Calculated properties

According to DFT-r2SCAN, a (100)-oriented surface of orthorhombic barium ytterbium nickel oxide (BaYb<sub>2</sub>NiO<sub>5</sub>) in No. 71 (5.5 Å film) (remark: doubtful: the cell isn't fully relaxed) has a surface energy of 1.53 J/m2.
At the MACE-MPA-0 (machine-learned potential) level, a (10-10)-oriented surface of hexagonal Ti-Pt-Al compound Ti<sub>2</sub>PtAl<sub>3</sub> in No. 194 (13.4 Å film) shows a surface energy of 1.59 J/m2.
At the MS-B86bl level, a (10-10)-oriented surface of trigonal magnesium zirconium antimonide (MgZrSb<sub>2</sub>) in No. 164 (3.5 Å film) (remark: doubtful: it includes the strain energy of another functional's geometry) shows a surface energy of 0.87 J/m2.
At the DFT-PBEsol level, a (110)-oriented surface of triclinic hafnium zirconium nitride (HfZr<sub>4</sub>N) in No. 2 (3.7 Å film) shows a surface energy of 1.99 J/m2.